RuB2 (space group Pmmn) was studied in r2SCAN, where its thermal expansion at 300 K (a) equals 7.7 ppm/K, its thermal expansion at 300 K (b) equals 4.2 ppm/K and its thermal expansion at 300 K (c) equals 2.9 ppm/K.